DFT results

formula  space group  theory  mean electron effective mass [m_e]
RbAuI₂Br₂  P2₁/c, No. 14  r²SCAN+rVV10  2.60
Ac₂RuO₅  I4/m, No. 87  r²SCAN  1.60
C₁₂H₄Cl₄S₄  P2₁/c, No. 14  r²SCAN+rVV10  24.00
Ba₃SrSb₂O₉  P3̄m1, No. 164  r²SCAN  0.33
InCrS₃  P2₁/m, No. 11  r²SCAN+rVV10  1.00
La2GaN3  C2/c  r²SCAN  1.20
Cs₃CdBr₅  I4/mcm, No. 140  r²SCAN+rVV10  0.51
Ba3As2  I-42d  r²SCAN+rVV10  0.53
CsMn₂P₆O₁₈  P1̄, No. 2  r²SCAN+U  7.00
LiNiPdO₄  Imma, No. 74  r²SCAN+U  2.80
BaAsS₂  C2, No. 5  r²SCAN+rVV10  0.45
Ba₂NiPuO₆  Fm3̄m, No. 225  r²SCAN+U  12.00
Ba₅(AsO₄)₃Cl  P6₃/m, No. 176  r²SCAN  0.47
Pd₃PtS₄  P4₂/m, No. 84  r²SCAN  0.61
Cu₃(SeO₃)₂F₂  C2/m, No. 12  r²SCAN+rVV10  13.00
Rb₂KSbS₄  I4̄2m, No. 121  r²SCAN+rVV10  0.71
Ra2YbSbO6  Fm-3m  r²SCAN  11.00
CsNiI₃  P6₃/mmc, No. 194  r²SCAN+U+rVV10  4.40
CsMoHP2O9  P21/c  r²SCAN  5.30
chalcopyrite ZnSnP2  I-42d  r²SCAN  0.11
FrNiCoF₆  Imma, No. 74  r²SCAN+U  8.70
Li2OsO5  Cc  r²SCAN  8.00
LiSr3OsO6  R-3c  r²SCAN  4.00
Na₂NiSe₂  Cmc2₁, No. 36  r²SCAN  0.75
Cs₂PbF₄  I4/mmm, No. 139  r²SCAN  0.57
pyrochlore Gd₂Ge₂O₇  -  r²SCAN  0.34
Na4Sm3TmS8  R-3m  r²SCAN  0.65
C₇H₇ClN₂O₃  C2/c, No. 15  r²SCAN+rVV10  6.90
PaTl3Po4  Cmmm  r²SCAN+rVV10  7.90
Li4Mn3Sb(PO4)4  P1  r²SCAN+U  12.00
DyHBr₂  R3m, No. 160  r²SCAN+rVV10  1.10
Pm5Sm3N8  R-3m  r²SCAN  0.13